First-principles data

θ-Al2O3 (C2/m), vacancy of Al next to a vacancy of O, charge +2, spin 3/2, on the Al site with 4 O at a mean 1.77 Å and the O site with 3 Al at a mean 1.83 Å, about Cs symmetry | DD-PBE0 on HSE06 geometries (remark: the ground state is unsure) | net spin on all the Al atoms: -0.07 electrons | net spin on all the O atoms: 3.07 electrons
wurtzite AlN (P63mc), interstitial Al, charge 0, spin 1/2, about Cs symmetry | r²SCAN on HSE06 geometries | net spin on all the Al atoms: 0.64 electrons | net spin on all the N atoms: 0.36 electrons
α-quartz SiO2 (P3221), Al on Si's site next to interstitial Cu, charge +1, spin 1/2, about C1 symmetry | PBEsol on HSE06 geometries | net spin on all the Al atoms: 0.00 electrons | net spin on all the Cu atoms: 0.60 electrons | net spin on all the O atoms: 0.39 electrons | net spin on all the Si atoms: 0.01 electrons
diamond cubic Si (Fd-3m), Al on Si's site next to interstitial Cr, charge +1, spin 2, about Cs symmetry | hybrid DFT (HSE06) | net spin on all the Al atoms: -0.02 electrons | net spin on all the Cr atoms: 3.70 electrons | net spin on all the Si atoms: 0.32 electrons